Within HSE06-D3(BJ)//r2SCAN+rVV10 with a ωB97M-V cluster correction, the etch step (*Ge)(*Si)(*SiF)GeF + H(g) → (*Si)(*SiF)GeHF + *Ge• (H• breaking the Ge-Ge back bond) on F/Si₀.₅Ge₀.₅(100)-(2×1) at a coverage of one F on each dimer atom (at a site with one Ge that starts bonded to F at 1.75, Si at 2.40, Si at 2.47 and Ge at 2.43 Å, whose 2.43 Å bond breaks, 1.22 nm² cell) (remark: not checked against measurements; one random arrangement of the alloy) is found to have an energy of the product state with respect to the non-interacting reactants of -1.09 eV.
The reaction S-S + H2 → S-H + H-S of one molecule with one S-S bond in glassy GeS₂ (typical-bond average, N = 2) was studied in r2SCAN on r2SCAN+rVV10 geometries (remark: the same calculation in r2SCAN+rVV10 missed its lab check on reaction energies; a learned potential made the glass; many such bonds gave no path; at some sites it includes a lasting rearrangement of the glass), where its ΔE_rxn (vs. free molecule + empty glass, negative = favourable) equals -0.75 eV.
Within RPBE//rev-vdW-DF2, the conversion of adsorbed CH₃OH to adsorbed CH₂OH plus adsorbed hydrogen on Ru(0001) covered beforehand by 0.6 p-cymene per nm² (1.59 nm² cell, cymene: p-cymene) (remark: not checked against measurements) is found to have an energy change of the surface reaction, each species adsorbed on its own of 0.09 eV.
Within RPBE//rev-vdW-DF2, the reaction AlH(CH3)I* → AlH(CH3)* + I* on Al/Cu-terminated η2-CuAl(001) (axes b < c < a) (remark: this method puts whole depositions too far uphill) is found to have an energy change of the surface reaction, each species adsorbed on its own of -0.12 eV.
the reaction Ni(dmap)* → Ni(CH3N(CH3)CH2C(CH3)O)* + H* on Al-terminated NiAl(100) (dmap: 1-dimethylamino-2-propoxide) was studied in r2SCAN+rVV10//rev-vdW-DF2 (remark: this method puts whole depositions too far uphill), where its energy change of the surface reaction, each species adsorbed on its own equals 0.29 eV.
The reaction Ca-O + H2 → Ca-H + H-O of one molecule with one Ca-O bond in glassy CaMgSi₂O₆ (at one 2.24 Å bond picked for a low transition state, with the attacked Ca bonded to 5 O, and the leaving O to 1 Si, 1 Mg and 1 Ca at angles of 99° and 107° to the bond) was studied in rev-vdW-DF2 on r2SCAN+rVV10 geometries (remark: the same calculation in r2SCAN+rVV10 missed its lab check on reaction energies; a learned potential made the glass; other bonds change too; the search is unsure in glasses with a metal; the attacked bond doesn't fully break), where its ΔE_rxn (vs. free molecule + empty glass, negative = favourable) equals 0.86 eV.
the elementary step AlCl₄* → AlCl₃* + Cl* on the Al/Cu-terminated θ-CuAl₂(101) surface was studied in r2SCAN+rVV10//rev-vdW-DF2 (remark: this method puts whole depositions too far uphill), where its energy change of the surface reaction, each species adsorbed on its own equals -0.77 eV.
The reaction Si-O + HF → Si-F + H-O of one molecule with one Si-O bond in glassy Na₂Si₂O₅ (one bond chosen as representative, 1.67 Å long, coordination 4 O at the attacked Si and 2 Si at the leaving O, angle at that O 128°) was studied in PBE0-D3(BJ) on r2SCAN+rVV10 geometries (remark: the same calculation in r2SCAN+rVV10 missed its lab check on reaction energies; a learned potential made the glass; other bonds change too; the search is unsure in glasses with a metal), where its ΔE_rxn (vs. free molecule + empty glass, negative = favourable) equals -0.24 eV.